According to DFT-r2SCAN, hexagonal AlThSi in No. 187 has a bulk modulus of 104 GPa.

At the r²SCAN+rVV10 level, tetragonal LaLiO2 in No. 123 shows a net moment of 0.00 μB/atom.

According to RPBE, trigonal zinc titanium nitride (ZnTiN2) in No. 156 (compare: structure) has a band gap in RPBE of 1.11 eV.

At the DFT-PBE level, half-Heusler IrZrAs shows a net moment of 0.00 μB/atom.